Computed values

When Cu2O, doped with 10^15 cm⁻³ Na, grown at 500 °C with anion share 0.6 and 10^0 bar of hydrogen, annealed at 500 °C is calculated with VASP (PBEsol) (remark: hydrogen from H2 or its compound with the anion, whichever gives it the lower chemical potential), the acceptor level above the valence band maximum is 0.145 eV and the log₁₀(compensating charge density/cm⁻³) is 12.75.